Computed values

DFT (PBEsol) predicts that the zirconium diarsenide(0 0 1) surface [Pnma, orthorhombic] (9.0 Å thick) has a calculated Eg of 0.00 eV.

PBEsol+D3 predicts that the LiInF₄(0 1 0) surface [Pbcn, orthorhombic] (11.7 Å thick) has an electron affinity (EA) of 6.18 eV.

DFT (PBEsol) gives a neutral Si-site vacancy in Li₁₅Si₄ [I-43d, cubic] (cell size N_atoms = 38) a density of electronic states g(E) within roughly 0.4 eV on either side of the Fermi level of 0.196 states/eV per atom.

WC gives the Ru₂N(11-20) surface [R-3m, rhombohedral] (5.4 Å thick) (remark: doubtful: it includes the strain energy of another functional's geometry) a surface energy σ of 1.45 J/m2.

DFT (PBEsol) predicts that a neutral Cd-site vacancy in CaCdSi₂O₆ [C2/c, monoclinic] (cell size N_atoms = 40) has a total spin magnetic moment of the cell of 2 μ_B and a max. atomic spin moment ms of 0.154 μ_B.

DFT-LDA gives BeAgGaS₃ [P-1, triclinic] an average electron effective mass of 0.22 mₑ.

r2SCAN meta-GGA predicts that Ru2CoSn [Fm-3m] has a density of electronic states g(E) within roughly 0.2 eV on either side of the Fermi level of 0.768 states/eV per atom, a mean Fermi velocity ⟨vF⟩ of 3.666 10⁵ m/s, a near-EF spin polarization of -60.30 % and a max. atomic spin moment ms of 2.406 μ_B.

r²SCAN+rVV10 predicts that a sheet of PbBr2 [Pnma] (3 layers) has an average electron effective mass of 0.32 mₑ.

SevenNet-l3i5 (machine-learned potential) predicts that the W₃GeSi₅(0 1 0) surface [Fmm2, orthorhombic] (6.9 Å thick) has a surface energy σ of 1.73 J/m2.

PBE+D3 predicts that CuAu-ordered AlGaN₂ (remark: doubtful: it includes the strain energy of another functional's geometry) has a mixing enthalpy with respect to F-43m GaN and F-43m AlN of -36.76 meV per atom.

DFT (PBEsol) gives NbSb₃O₁₀ [Cm, monoclinic] a mean nearest-neighbour (NN) distance of antimony for a coordination number of 6 of 2.012 Å and a mean nearest-neighbour (NN) distance of niobium for a coordination number of 6 of 2.005 Å.

DFT (PBE) gives B3Al2P5 [Cm] a lattice constant a of 5.990 Å, a b lattice parameter of 3.459 Å and a c of 14.78 Å.

PBEsol+D3 gives the MgCd₄Se₅(11-20) surface [R3m, rhombohedral] (6.5 Å thick) a VBM depth below vacuum of 5.69 eV.

DFT (PBE) gives a Fe dopant on a Ga site in zinc-blende gallium monophosphide [F-43m, cubic] (1/16 substitution) a lattice constant a of 5.494 Å and a lattice volume change on a per-atom basis of -0.419 %.

DFT (PBE) predicts that orthorhombic platinum monosilicide [Pnma, orthorhombic] has a density of electronic states g(E) within roughly 0.2 eV on either side of the Fermi level of 0.224 states/eV per atom.

GFN1-xTB (tight binding) gives a neutral S-site vacancy (next to 3 Nb) in NbWS₄ [P-6m2, hexagonal] (cell size N_atoms = 24) a density of electronic states g(E) within roughly 0.4 eV on either side of the Fermi level of 0.431 states/eV per atom.

revTPSS predicts that an O dopant on a C site (site 1 of 3) in TiW₃Al₂C₂ [P-3m1, trigonal] (25% O doping) has a density of electronic states g(E) within roughly 0.4 eV on either side of the Fermi level of 0.495 states/eV per atom.

DFT-LDA gives a Cl dopant on a Se site in WMoSe₂Te₂ [P-6m2, hexagonal] (1/8 substitution) (remark: doubtful: it includes the strain energy of another functional's geometry) a substitutional energy of 0.55 eV.

r2SCAN meta-GGA predicts that the HfWO₄(0 1 0) surface [Cmmm, orthorhombic] (14.0 Å thick) has a density of electronic states g(E) within roughly 0.2 eV on either side of the Fermi level of 0.706 states/eV per atom.

DFT (PBE) predicts that a sheet of B2S2Te has a work function of 3.61 eV.

DFT (PBEsol) gives Ge₃C [P3m1, trigonal] a density of electronic states g(E) within roughly 0.4 eV on either side of the Fermi level of 0.152 states/eV per atom.

DFT (PBEsol) predicts that the HfNb₂CN₂(0 1 0) surface [Imm2, orthorhombic] (6.6 Å thick) has a surface energy σ of 1.73 J/m2.

BLYP+D3 gives cubic rubidium trifluorocadmate a calculated largest eigenvalue gap in the neighborhood of the Fermi level of 3.157 eV and a calculated gap between the highest occupied and lowest unoccupied levels of 3.157 eV.

DFT-LDA gives Ge₃Hf₂SiN₈ [C2, monoclinic] an average volume per atom of 11.0 A^3/atom.